DFT results

Within r2SCAN+rVV10, the etch step (*O)Si(CH3)3 + SF4(g) → (*O)SiF(CH3)2 + CH3(SF3)(g) (SF4 replacing CH3) on α-cristobalite SiO2(101) with 2.4 OSiMe3 and 2.4 OH per nm² (1.63 nm² cell) (remark: not checked against measurements; a better way to the gas may need less) is found to have an E$_{des}$(product) of 0.60 eV.